amorphous Fe0.56Co0.24B0.2 was studied in DFT-r2SCAN (remark: a learned potential made the glass), where its density (d) equals 7.629 g/cm^3, its mean coordination number equals 12.2, its average bond length equals 2.457 Å and its per-atom formation energy equals 0.0104 eV/atom.
amorphous Si–C–O–H (10 at.% Si, 30 at.% C, 10 at.% O and 50 at.% H, ρ = 1.968 g/cm³) was studied in DFT-r2SCAN (remark: a learned potential made the glass), where its DC dielectric constant equals 4.26.